Boltzmann equation in PET-OMat, on a structure that the potential relaxed and DFT didn't run on tetragonal BeCuO2 (P42/mmc, #131), temperature: 300 finished: relative weight of the Wigner coherence term in κ_lat at room temperature (BTE with an ML interatomic potential) = 1.00 %, four-phonon scattering fraction for heat-carrying phonons at room temperature (BTE, MLIP) = 4.0 %, mean free path above which phonons carry half of the heat at room temperature (Boltzmann transport, machine-learned potential) = 78.5 nm, a-axis lattice thermal conductivity at room temperature (BTE, machine-learned potential) = 66.07 W/m·K, MLIP-based phonon thermal conductivity in the b direction at room temperature from Boltzmann transport theory = 66.07 W/m·K, c-axis lattice thermal conductivity at room temperature from the Boltzmann transport equation with a machine-learned potential = 42.41 W/m·K
HSE06 hybrid DFT run on orthorhombic Ga2GeO5 (Pbcm, #57) finished: computed band-gap energy = 4.45 eV
an optimally tuned hybrid with spin-orbit coupling run on chalcopyrite InAgSe2 finished: computed band-gap energy = 1.15 eV [experiment: band gap 1.2 eV (chalcopyrite, 298 K)]
r2SCAN meta-GGA run on monoclinic Pb3Ba2O8 (100) surface (C2/m, #12) finished: γ_surf = 0.61 J m-2
r2SCAN meta-GGA run on LiZnGeTaN4 (I-4), (112) surface (remark: may be polar) finished: γ_surf = 1.99 J m-2
HSE06 hybrid DFT run on orthorhombic ordered CdAs0.5P0.5 (P212121, #19) finished: computed smallest direct band-gap energy Eg,dir = 1.09 eV
r2SCAN meta-GGA run on trigonal Be4NbSc3Si4 (10-14) surface (P-3m1, #164) finished: work function Φ = 4.20 eV
Boltzmann equation in the hybrid HSE06 run on tetragonal Ga2CuAsSe2 (I-4m2, #119) finished: off-diagonal fraction κOD/κL at room temperature from phonon Boltzmann transport at the HSE06 level = 1.09 %, lattice thermal conductivity anisotropy ratio κ_max/κ_min at room temperature (BTE, HSE06) = 1.56, lattice contribution to the thermal conductivity at room temperature, minimized over direction (Boltzmann equation, HSE06 hybrid functional) = 6.28 W/m·K, mean relative phonon linewidth at room temperature (HSE06) = 1.5 %, average κL at room temperature (HSE06, BTE) = 8.61 W/m·K
r2SCAN+rVV10 run on Na4Zn2SnGeS8 (P1) finished: net magnetic moment μ = 0.00 μB/atom
HSE06 hybrid DFT run on orthorhombic Zn2MgCaO4 (Pmn21, #31) finished: computed band-gap energy = 3.76 eV
r2SCAN+rVV10 run on chalcopyrite BeSiAs2 (I-42d, #122) finished: atomic volume = 18.8 Å^3/atom
r2SCAN meta-GGA run on Zr2Ge (I4/mcm), spin-orbit: if heavy finished: ρ(300 K) for 8 nm × 8 nm wire (r2SCAN, SOC-corrected where applicable) = 17.9 μΩ-cm
r2SCAN meta-GGA run on orthorhombic AlNiSi (210) surface (Cmce, #64), non-spin-polarized finished: γ_surf = 1.56 J m-2
r2SCAN+rVV10 run on HfW2O8 (P-31c) finished: heat of formation = -2.68 eV per atom
r2SCAN meta-GGA run on CsKPdC2 (P3m1) finished: computed band-gap energy = 1.80 eV
r2SCAN meta-GGA run on hexagonal Sc2LiO3 (P63/mmc, #194) finished: heat of formation = -3.08 eV per atom